Simulation summary

With PBEsol on HSE06 geometries, we obtain for the N_B-N_B associate in h-boron nitride [P6_3/mmc] (q = -1, S = 1/2, approximately C1 symmetry, experimental lattice) (remark: a lower, rearranged state exists) a net spin on all the B atoms of 0.20 electrons and a net spin on all the N atoms of 0.80 electrons.